Simulation summary

compound; system; functional; remark; result
the aqueous cleavage of the Si-Ge bond of SiF3-Ge(SiH3)3 (a cluster model of SiGe) by HF; 3 further explicit waters, etchant at 1 mol/L, an alternative to the lowest path found, associative path; ωB97M-V/C-PCM//B3LYP-D4; "this method missed its lab check; ωB97M-V's barriers for Ge and SiGe are far above those from measured etch rates"; ΔG‡ at 25 °C (maximum rise in G from the reactants or any prior minimum) 99.1 kJ mol⁻¹
Si–O bond rupture by aqueous H2F3⁻ attack on borosilicate glass modeled as the Si(OH)3–OB(OH)3⁻ cluster; 1 M etchant, 3 more waters treated explicitly, associative channel; LC-ωPBE-D3(BJ)/SMD//B3LYP-D4; "this method missed its lab check; continuum solvation is poor at so high a charge"; "ΔG‡ at 25 °C (maximum rise in G from the reactants or any prior minimum) 51.4 kJ mol⁻¹; log₁₀(k_TST/s⁻¹) per bond (25 °C, [etchant] = 1 M) 3.8"
Si–N bond-breaking reaction between OH⁻ and a cluster mimicking silicon nitride (SiF3-NHSiH3) under aqueous conditions; 1 M etchant, no further explicit water, associative path; LC-ωPBE-D3(BJ)/SMD//B3LYP-D4; "this method missed its lab check; with so few waters the barrier may be far off; ωB97M-V's Si-N barriers are far below those from measured etch rates"; "ΔG‡ at 25 °C (maximum rise in G from the reactants or any prior minimum) 115.8 kJ mol⁻¹; log₁₀(k_TST/s⁻¹) per bond (25 °C, [etchant] = 1 M) -7.5"
Si-N bond breaking by H2O (H3PO4-assisted, aqueous, Si3N4 cluster model Si(NH2)3-N(SiH3)2); with 3 extra explicit water molecules and 1 M etchant, via an associative route other than the lowest route identified; LC-ωPBE-D3(BJ)/SMD//B3LYP-D4; "this method missed its lab check; ωB97M-V's Si-N barriers are far below those from measured etch rates"; ΔG‡ at 25 °C (maximum rise in G from the reactants or any prior minimum) 63.0 kJ mol⁻¹
the aqueous cleavage of the Si-O bond of Si(OH)3-OPO(OH)2 (a cluster model of phosphosilicate glass) by OH⁻ with N(CH3)4⁺; 3 further explicit waters, etchant at 1 mol/L, its parts already together, an alternative to the lowest path found, associative path; LC-ωPBE-D3(BJ)/SMD//B3LYP-D4; this method missed its lab check; ΔG‡ at 25 °C (maximum rise in G from the reactants or any prior minimum) 51.6 kJ mol⁻¹
Ge–Se bond cleavage in GeH2(OH)-SeGeH3 (a cluster model of GeSe) by H3PO4 in aqueous solution; microsolvated by 3 additional H2O, c(etchant) = 1 mol/L, direct path without an adduct; LC-ωPBE-D3(BJ)/SMD//B3LYP-D4; "this method missed its lab check; rough, as its top isn't a saddle"; "ΔG‡ at 25 °C (maximum rise in G from the reactants or any prior minimum) 80.9 kJ mol⁻¹; log₁₀(k_TST/s⁻¹) per bond (25 °C, [etchant] = 1 M) -1.4"
reaction of ClO⁻ with Si(OH)2-Si in aqueous solution (Si-Si bond oxidation, (100)-like edge of a Si10 cage cluster capped with H); 3 additional explicit waters, etchant concentration 1 mol L⁻¹, via a stepwise oxidation mechanism, not the lowest route located; ωB97M-V/SMD//B3LYP-D4; "this method missed its lab check; only the oxidant's O transfer was searched, and its Cl transfer may be much faster"; ΔG‡ at 25 °C (maximum rise in G from the reactants or any prior minimum) 44.0 kJ mol⁻¹
aqueous Si–O hydrolysis (cluster: Si(OSiH3)(OH)F-OSiH3, model for: SiO2, reagent: H2O, assisting species: NH3); 1 M etchant, 3 more waters treated explicitly, associative channel; PBE0-D3(BJ)/SMD//B3LYP-D4; this method missed its lab check; "ΔG‡ at 25 °C (maximum rise in G from the reactants or any prior minimum) 50.2 kJ mol⁻¹; log₁₀(k_TST/s⁻¹) per bond (25 °C, [etchant] = 1 M) 4.0"
HO2⁻ attack on the Ti-N bond of Ti(OH)3-NH2 in water, with the O-O bond of HO2⁻ kept intact (cluster model of an oxidised Ti nitride surface); microsolvated by 3 extra waters, 1 mol/L etchant, metal binds the entering ligand first; PBE0-D3(BJ)/SMD//B3LYP-D4; "this method missed its lab check; the metal has fewer neighbors than in many solids, so may react far more easily than its film; the metal may hold too few waters; ωB97M-V's barriers on metals are below measured ones"; "ΔG‡ at 25 °C (maximum rise in G from the reactants or any prior minimum) 26.7 kJ mol⁻¹; log₁₀(k_TST/s⁻¹) per bond (25 °C, [etchant] = 1 M) 8.1"
Hf–N bond breaking by acid (H3O⁺) hydrolysis at an oxidized hafnium nitride surface in water (cluster model: Hf(OH)3-NHHf(OH)3); hydrolysis in 1 M etchant with 3 extra explicit solvent waters; r2SCAN-D4/SMD//B3LYP-D4; "this method missed its lab check; the vibrations don't confirm a saddle; the metal has fewer neighbors than in many solids, so may react far more easily than its film; the metal may hold too few waters; ωB97M-V's barriers on metals are below measured ones; forms with a further bridge, which can be much lower, were left out"; "ΔG‡ at 25 °C (maximum rise in G from the reactants or any prior minimum) 51.1 kJ mol⁻¹; log₁₀(k_TST/s⁻¹) per bond (25 °C, [etchant] = 1 M) 3.8"
aqueous Si-H bond oxidation of SiH3-H by H2O2 (with NH3); microsolvated by 3 additional waters, 1 M etchant with its components preassociated, oxidation via a stepwise route; ωB97M-V/C-PCM//B3LYP-D4; this method missed its lab check; "ΔG‡ at 25 °C (maximum rise in G from the reactants or any prior minimum) 114.5 kJ mol⁻¹; log10 of the Eyring rate constant per bond (s⁻¹) at 25 °C and 1 M preassociated etchant -7.3"
the aqueous cleavage of the Zr-N bond of ZrF3-NHZr(OH)3 (a cluster model of the oxidised surface of a nitride of Zr) by HF2⁻; 3 further explicit waters, etchant at 1 mol/L, a path on which the metal first binds the new group; PBE0-D3(BJ)/SMD//B3LYP-D4; "this method missed its lab check; the metal has fewer neighbors than in many solids, so may react far more easily than its film; the metal may hold too few waters; ωB97M-V's barriers on metals are below measured ones; forms with a further bridge, which can be much lower, were left out"; "ΔG‡ at 25 °C (maximum rise in G from the reactants or any prior minimum) 63.2 kJ mol⁻¹; log₁₀(k_TST/s⁻¹) per bond (25 °C, [etchant] = 1 M) 1.7"
the aqueous cleavage of the Zr-N bond of ZrF3-NH2 (a cluster model of the oxidised surface of a nitride of Zr) by HF with H3O⁺; 3 further explicit waters, etchant at 1 mol/L, its parts already together, a path on which the metal first binds the new group; PBE0-D3(BJ)/SMD//B3LYP-D4; "this method missed its lab check; the metal has fewer neighbors than in many solids, so may react far more easily than its film; the metal may hold too few waters; ωB97M-V's barriers on metals are below measured ones"; "ΔG‡ at 25 °C (maximum rise in G from the reactants or any prior minimum) 57.5 kJ mol⁻¹; log10 of the Eyring rate constant per bond (s⁻¹) at 25 °C and 1 M preassociated etchant 2.7"
Si–O bond cleavage in Si(OH)F2-OSiH3 (a cluster model of SiO2) by HF in aqueous solution; 1 M etchant, no further explicit water, associative path; DLPNO-CCSD(T)/CBS//B3LYP-D4 plus ωB97M-V/SMD solvation; this method missed its lab check; "ΔG‡ at 25 °C (maximum rise in G from the reactants or any prior minimum) 107.5 kJ mol⁻¹; log₁₀(k_TST/s⁻¹) per bond (25 °C, [etchant] = 1 M) -6.0"
the aqueous oxidation of the Si-Ge bond of SiH(GeH3)(OH)-GeH3 (a cluster model of SiGe) by H2O2 with HF; 3 further explicit waters, etchant at 1 mol/L, its parts already together, multistep oxidation; PBE0-D3(BJ)/SMD//B3LYP-D4; "this method missed its lab check; ωB97M-V's barriers for Ge and SiGe are far above those from measured etch rates"; "ΔG‡ at 25 °C (maximum rise in G from the reactants or any prior minimum) 77.5 kJ mol⁻¹; log10 of the Eyring rate constant per bond (s⁻¹) at 25 °C and 1 M preassociated etchant -0.8"
Ge-Ge scission by OH⁻(aq) (Ge model cluster: Ge(GeH3)(OH)2-GeH3); 1 M etchant, no further explicit water, associative path; ωB97M-V/SMD//B3LYP-D4; "this method missed its lab check; with so few waters the barrier may be far off; ωB97M-V's barriers for Ge and SiGe are far above those from measured etch rates"; "ΔG‡ at 25 °C (maximum rise in G from the reactants or any prior minimum) 49.6 kJ mol⁻¹; log₁₀(k_TST/s⁻¹) per bond (25 °C, [etchant] = 1 M) 4.1; log10 k_Eyring (second order, per bond, k in L mol⁻¹ s⁻¹, dilute limit, 25 °C) 8.1"